Simulation summary

According to DFT-PBEsol, the (10-10) surface of La3Au2Ag3 in P-62m (12.9 Å film) has a surface energy γ of 1.19 J m⁻².
At the DFT-HSE06 level, the (101) surface of Rh5Al in P4/mmm (10.6 Å film) (remark: doubtful: it includes the strain energy of another functional's geometry) shows a surface energy γ of 2.31 J m⁻².
According to MS1, the (010) face of monoclinic B3PAsSb in Cm (film thickness 6.8 Å) (remark: doubtful: it includes the strain energy of another functional's geometry) has a surface energy γ of 1.41 J m⁻².
According to DFT (LDA), the (100) face of orthorhombic HgZnSeTe in Pmn2_1 (film thickness 6.4 Å) has a surface energy γ of 0.33 J m⁻².